Q: What does ωB97X-D3(BJ) (ωB97X-V for some structures) give for the reaction ReCl₅(g) + Si₂H₆(g) → Re(SiH₃)Cl₄(g) + SiH₃Cl(g)?
A: The transition-state entropy at 298 K and 1 bar (relative to the separated reactants, triplet path) is -171.6 J/(mol K) and the zero-point contribution to the transition-state enthalpy (relative to the separated reactants, triplet path) is 5.0 kJ/mol.

Task: estimate the ωB97X-D3(BJ) result for the gas-phase oxidative addition RuCl2(CO)2 + CH4 → RuH(CH3)Cl2(CO)2.
Answer: ΔS_TS (298 K, 1 bar, singlet, step 2 of 2, vs. separated reactants) -149.1 J/(mol K) and ΔE_ZPE (separated reactants → transition state of singlet step 2 of 2) 0.6 kJ/mol

Q: What does ωB97X-D3(BJ) give for the gas-phase oxidative-addition pathway from Rh(CH₂CHCH₂)(CO) + H₂S to RhH(CH₂CHCH₂)(SH)(CO)?
A: The relative entropy of the transition state with respect to the separated reactants at 298 K and 1 bar, singlet pathway is -160.7 J/(mol K) and the ΔZPE‡, singlet, vs. separated reactants is 4.3 kJ/mol.

Task: estimate the ωB97X-D3(BJ) result for the gas-phase reaction CoCp(CO)2 + Si(OCH3)(OSiH3)3 → Co(CH3O)(CO)2 + Si(OSiH3)3(cyclo[CHCHCHCHCH]) (second reactant: a molecular model of a methoxy group; surface modeled: silica).
Answer: ΔS_TS (298 K, 1 bar, singlet, step 1 of 2, vs. separated reactants) -253.1 J/(mol K) and ΔE_ZPE (separated reactants → transition state of singlet step 1 of 2) 2.3 kJ/mol